Computed values

1. BaYAu (P4/nmm): r2SCAN V/N 34 A^3/atom
2. Sn4AuPd3Ba2 (P-4m2, tetragonal): r2SCAN V/N 25 A^3/atom
3. NpPbF6 (Fm-3m, cubic): r2SCAN+U V/N 25 A^3/atom
4. RbScC2O6 (C2/c, monoclinic): r2SCAN V/N 13 A^3/atom